Computed values

When PH2 adsorbed on Ir(111) is calculated with RPBE//rev-vdW-DF2 (remark: the same calculation in rev-vdW-DF2 missed its lab check), the formation energy (reference species: PH₃(g), H₂(g)) is -1.59 eV.

When an H atom (of a hydroxyl; nearest O at 0.968 and 2.86 Å; its O has Ga at 1.93 Å (which has 4 O), Zn at 2.03 Å (5 O)) at interstitial H (charge -1; as a hydroxyl; nearest metals Ga at 2.4 Å, Zn at 2.5 Å, In at 3.1 Å, Ga at 3.4 Å and Zn at 3.6 Å) in InGaZnO₄ in a low-density amorphous state at 5.53 g/cm³ is calculated with HSE06 on r²SCAN geometries (remark: such values missed their lab check, which had only other elements; a learned potential made the glass; metals trap two of the electrons, and in HSE06 such forms are almost never as stable as charge +1; includes a lasting rearrangement of the glass), the ²H NMR quadrupolar coupling parameter C_Q is 0.297 MHz and the quadrupolar asymmetry is 0.04.